First-principles data

With DFT-HSE06, we obtain for N_O in low-density a-InGaZnO4 (4.75 g/cm³) (at an O site originally bonded to Ga at 1.82 Å, In at 2.06 Å, In at 2.11 Å) (remark: a learned potential made the glass; not checked against measurements, and a related check on crystals missed; the RPA puts such levels lower in energy; one site in one model) a transition level below conduction band (+1/-1) of 0.67 eV.